| Formula | Space group | Method | SOC-induced valence-band spin splitting [meV] | VB spin-splitting coefficient α [eV Å] | CB spin splitting [meV] | Conduction-band spin-splitting coefficient α [eV Å] |
|---|---|---|---|---|---|---|
| C8H4BrN2OTl | P21/c | r²SCAN + spin-orbit coupling | 0.00 | 0.00 | 0.00 | 0.00 |